Formula, Space group, Functional, Result
triclinic AlIn2Se3, "P1, #1", HSE06+D3, calculated bandgap energy 1.83 eV
rhombohedral Pd3Se2, "R3, #146", MS0, electronic density of states near the Fermi level (within about 0.4 eV) 0.369 states/eV per atom